[r²SCAN+rVV10] Al₀.₆₇Sc₀.₃₃N in the zinc blende structure with magnesium occupying 18.8% of the cation sites and compensating vacancies at 6.25% of the nitrogen sites, σ = 0, single SQS configuration, Al₂₃Sc₁₆Mg₉N₄₅: mean Bader net atomic charge on aluminum = 2.46 e, mean Bader net atomic charge on scandium = 1.86 e, mean Bader net atomic charge on magnesium = 1.66 e, mean Bader net atomic charge on nitrogen = -2.25 e